Calculated properties

| Crystal | Space group | Theory | DOS effective mass of electrons m$_{de}$ [m_e] | Smallest principal value of the conduction-band effective mass tensor [m_e] | Heaviest principal electron mass [m_e] | Splitting between the lowest and next conduction bands at the conduction band minimum [eV] | Hole density-of-states effective mass [m_e] | Effective hole mass m$_{h}$* along the direction of smallest mass [m_e] |
|---|---|---|---|---|---|---|---|---|
| TlI$_{3}$ | Pnma | r2SCAN+rVV10 | 1.87 | 0.85 | 2.06 | 0.02 | 3.06 | 0.73 |